Simulation summary

| Crystal | Space group | Theory | Result |
|---|---|---|---|
| (10-1) Al6CON4 surface | P21 | r2SCAN | semilocal ionisation potential IP = E_vac − E_V 5.61 eV; semilocal EA 1.37 eV |
| Sn4SbTe2 | R3m | r2SCAN | volume 32.8 Å³ per atom |